trigonal Hg3Se2Te (P3m1), at the lattice parameters of Cd3Se2Te
functional: PBEsol
remark: without LO-TO splitting
ω_max(Γ): 177 cm^-1

tetragonal Cu2IrMn (I4/mmm)
functional: PBEsol
remark: without LO-TO splitting
ω_max(Γ): 255 cm^-1

rhombohedral C3GeSi10 (R3m)
functional: MACE-MPA-0 (machine-learned potential)
remark: without LO-TO splitting
ω_max(Γ): 831 cm^-1

orthorhombic B5N4P (Imm2)
functional: PBEsol
remark: without LO-TO splitting
ω_max(Γ): 1116 cm^-1

ScCd3AlO6 (R3m), at 16 GPa
functional: HSE06
remark: without LO-TO splitting
ω_max(Γ): 798 cm^-1

trigonal Ag2Au2CaBa (P-3m1), P = 2 GPa
functional: HSE06
remark: without LO-TO splitting
ω_max(Γ): 180 cm^-1

CsSnH (P21/m)
functional: PBEsol+SOC
remark: without LO-TO splitting
ω_max(Γ): 1500 cm^-1

tetragonal NiPtSi (P4/nmm)
functional: PBEsol
remark: without LO-TO splitting
ω_max(Γ): 455 cm^-1

orthorhombic NbCsS3 (Amm2)
functional: PBEsol
remark: without LO-TO splitting
ω_max(Γ): 470 cm^-1

Ba4Cl3FAt4 (I-42m)
functional: r²SCAN+D3(BJ)
remark: without LO-TO splitting
ω_max(Γ): 206 cm^-1

orthorhombic Ga2CaSe2Te2 (Cccm)
functional: r2SCAN
remark: without LO-TO splitting
ω_max(Γ): 268 cm^-1

monoclinic ZrRb2Cl2Br4 (C2/m), +2% [010] uniaxial strain, lateral dimensions fixed
functional: PBEsol
remark: without LO-TO splitting
ω_max(Γ): 305 cm^-1

rhombohedral LuCdAsS (R3m), at the lattice parameters of CdInAsS
functional: HSE06
remark: without LO-TO splitting
ω_max(Γ): 305 cm^-1

LiNbO3-type TiZnO3, uniaxial [1-100] strain of +1.6%
functional: PBEsol
remark: without LO-TO splitting
ω_max(Γ): 762 cm^-1

orthorhombic BeMgC4 (Cmmm)
functional: r2SCAN
remark: without LO-TO splitting
ω_max(Γ): 2013 cm^-1

monoclinic YCs2SbTe4 (P2/m)
functional: r2SCAN
remark: without LO-TO splitting
ω_max(Γ): 167 cm^-1

trigonal AlAsSiSe (P3m1), uniaxial [11-20] strain of +1%
functional: r²SCAN+D3(BJ)
remark: without LO-TO splitting
ω_max(Γ): 502 cm^-1

tetragonal HgCuLiSiS4 (I-4)
functional: PET-MAD-S 1.6 (machine-learned potential)
remark: without LO-TO splitting
ω_max(Γ): 501 cm^-1

Zr4SiC2S (P-6m2)
functional: PBEsol
remark: without LO-TO splitting
ω_max(Γ): 573 cm^-1

trigonal Mg2B (P-3m1)
functional: PBEsol
remark: without LO-TO splitting
ω_max(Γ): 720 cm^-1

triclinic PtSe2Cl6 (P-1)
functional: rVV10
remark: without LO-TO splitting
ω_max(Γ): 361 cm^-1

Sn2O3 (C2/m), +2% biaxial strain in the (001) plane, other dimensions held
functional: r²SCAN+D3(BJ)
remark: without LO-TO splitting
ω_max(Γ): 677 cm^-1

Hf2Sn (Cmmm)
functional: HSE06
remark: without LO-TO splitting
ω_max(Γ): 176 cm^-1

trigonal In8P4As3Sb (P3m1)
functional: GFN1-xTB (tight binding)
remark: without LO-TO splitting
ω_max(Γ): 349 cm^-1

ClF (P21/c)
functional: HSE06+D3
remark: without LO-TO splitting
ω_max(Γ): 783 cm^-1

orthorhombic RuMo (Pmma)
functional: r2SCAN
remark: without LO-TO splitting
ω_max(Γ): 206 cm^-1

tetragonal ZnAg2Ni2 (I4/mmm)
functional: PET-OMat-S (machine-learned potential)
remark: without LO-TO splitting
ω_max(Γ): 234 cm^-1

1T-HfSe2 (P-3m1), -1.2% biaxial strain in the (0001) plane
functional: rVV10
remark: without LO-TO splitting
ω_max(Γ): 212 cm^-1

orthorhombic In2ScYN4 (Cmmm)
functional: MACE-MPA-0 (machine-learned potential)
remark: without LO-TO splitting
ω_max(Γ): 545 cm^-1

orthorhombic RuIrW2 (Cmmm)
functional: PBEsol
remark: without LO-TO splitting
ω_max(Γ): 211 cm^-1

monoclinic Ag2Tl2Rb3CsTe4 (Pm)
functional: r2SCAN
remark: without LO-TO splitting
ω_max(Γ): 137 cm^-1

monoclinic In4S4TeSe (C2/m)
functional: PET-MAD-S 1.6 (machine-learned potential)
remark: without LO-TO splitting
ω_max(Γ): 315 cm^-1